DFT results

CdZn3Te4 in No. 156, neutral Cd interstitial (Cd(i)), relative to the pure elements, supercell of 32 atoms by PBEsol+D3(BJ) -> formation enthalpy 1.75 eV